Calculated properties

| Compound | Space group | System | Method | Remark | Result |
|---|---|---|---|---|---|
| Cu<sub>2</sub>HgGeS<sub>4</sub> (001) on SrSb<sub>2</sub>O<sub>6</sub> (10-12) | - | - | r2SCAN+rVV10 | - | work of separation 0.713 J/m²; shortest distance across 1.93 Å; interface dipole -0.338 eV |
| Ti<sub>2</sub>AlN (0001)/rhombohedral Ga<sub>2</sub>O<sub>3</sub> (0001) Schottky contact | - | - | r2SCAN+rVV10 with HSE06 band edges | this method failed a lab check: a barrier's change between two metals on one substrate | electron barrier 0.160 eV; hole barrier 4.47 eV |
| LaTl on amorphous Al2O3 | - | - | r2SCAN | a learned potential made the glass | work function of the parted electrode 2.65 eV; unrelaxed work of separation 2.22 J/m² |
| RuSi2 | Cmce | (110) surface | r2SCAN | - | surface energy 1.6 J/m² |